| Crystal | Symmetry | Case | Theory | Remark | Result |
|---|---|---|---|---|---|
| GeSi5N8 | R-3m | - | SevenNet-l3i5+D3(BJ) (machine-learned potential) | - | volume 8.5 A^3/atom |
| SnP | P63/mmc | started as wurtzite | DFT (PBE) | - | volume 26.2 A^3/atom |
| PtNa₂GeO₄ | No. 164 | - | DFT (PBEsol) | - | volumetric mass density 5.540 g/cc; ⟨dNN⟩ 2.110 Å; lattice constant a 3.196 Å; lattice parameter c 12.80 Å; average of the 6 shortest interatomic distances from the Pt site 2.081 Å |
| GeSi₂O₆ | No. 21 | on the lattice of SnSi2O6 | DFT (PBE) | doubtful | hole effective mass (harmonic mean over directions) 3.112 m₀ |
| AlLiS₂ | No. 166 | - | mBJ | - | hole effective mass (harmonic mean over directions) 0.730 m₀ |
| CrB-type AlHf | - | at 15 GPa | WC | - | density of states within about 0.2 eV of the Fermi energy 0.534 states/eV per atom; average band velocity magnitude at EF 4.805 10⁵ m/s |
| α-quartz SiO₂ | No. 154 | +2.4% biaxial strain in the (0001) plane, other dimensions held | DFT (PBEsol) | doubtful | hole effective mass (harmonic mean over directions) 3.559 m₀ |
| PtCoFe₂ | No. 160 | - | r2SCAN meta-GGA | - | magnetic moment 2.01 μB/atom |